Simulation summary

Calculations on Eu₄TlAl in F-43m with PBE+U yield a largest on-site spin moment of 6.840 μ_B. With r²SCAN, we obtain for FeSnF₄ in Cmmm a largest on-site spin moment of 3.718 μ_B. With HSE06, we obtain for HgMnTe₂ in Cm a largest on-site spin moment of 4.415 μ_B. Calculations on HfVTi2O8 in Cmm2 (+1% biaxial strain in the (100) plane, other dimensions held) with optB86b-vdW yield a largest on-site spin moment of 0.905 μ_B. With PBE+U, we obtain for Na₂Mn₂Nb₄O₁₃ in C2/m a largest on-site spin moment of 4.590 μ_B. With RPBE, we obtain for ordered EuCd₀.₅Zn₀.₅ in P4/mmm (at 1 GPa) a largest on-site spin moment of 6.970 μ_B. Calculations on manganese telluride (MnTe) in I-4m2 (at 6 GPa) with r²SCAN yield a largest on-site spin moment of 4.128 μ_B. In the lab, MnTe (NiAs type, P63/mmc) at ambient pressure shows an ordered moment of 5 μB (for Mn). Calculations on Ce₂YScO₆ in P3m1 (at 8 GPa) with LAK yield a largest on-site spin moment of 0.981 μ_B.